Calculated properties

SG4 gives Pb7STe6 [R-3m] (remark: doubtful: it includes the strain energy of another functional's geometry) an E_form of -0.35 eV/atom.
DFT-r2SCAN gives pyrite-type SiN2 ((001) biaxial strain, ε = +1.2%) an energy difference ΔE with respect to the unstrained lattice of 5.433 meV/atom and an average in-plane stress (tensile positive) of 9.669 GPa.
PET-OMat-S (machine-learned potential) predicts that Ni4Cr [I4/m] (in the MoNi4 lattice) has a lowest optical phonon frequency at Γ (imaginary shown as negative) of 175.1 cm-1.
DFT (LDA) gives CsBiTe2 [R-3m] an average electron effective mass of 0.13 m_e.